Simulation summary

[r2SCAN, Reuss's bound at 300 K] TiNiIr2 (#123): r2SCAN Reuss-averaged bulk modulus at 300 K = 270.6 GPa
[r2SCAN, Reuss's bound at 300 K] MgZr2O5 (#63): r2SCAN Reuss-averaged bulk modulus at 300 K = 148.1 GPa
[r2SCAN, Reuss's bound at 300 K] FeSi4P4 (#1): r2SCAN Reuss-averaged bulk modulus at 300 K = 116.0 GPa
[r2SCAN+rVV10, Reuss's bound at 300 K] SbSiTe3 (#148): r2SCAN Reuss-averaged bulk modulus at 300 K = 19.6 GPa